Crystal & Functional & Interface energy per unit area [J m⁻²] \\
\hline
PtGe/BAs(110) stack & r2SCAN meta-GGA & 1.15 \\
Gd3Si5/Si(001) stack & r2SCAN meta-GGA & 1.15 \\
Pt/CdTe(110) stack & r2SCAN meta-GGA & 0.492 \\
Ir/InGaAs2(110) stack & r2SCAN meta-GGA & 0.937 \\
Gd3Si5 on BeTe(001) & r2SCAN meta-GGA & -0.555 \\
W on Ga2AsP(001) & r2SCAN meta-GGA & 1.95 \\
HfGe2/AlSb(001) stack & r2SCAN meta-GGA & 0.832 \\
RhSi/SiGe(110) stack & r2SCAN meta-GGA & 1.27 \\